Computed values

ZrMoSi₂ in Pmm2, #25
functional: DFT (PBEsol)
electronic density of states near the Fermi level (within about 0.2 eV): 0.458 states/eV per atom
average Fermi velocity: 5.400 10⁵ m/s